First-principles data

compound & space group & theory & result \\
\hline
CsKO & P21/c & DFT (r2SCAN) & net spin moment 0.00 μB per atom \\
Au2MnIn & Fm-3m & DFT (r2SCAN) & volume per atom 18.0 Å3/atom \\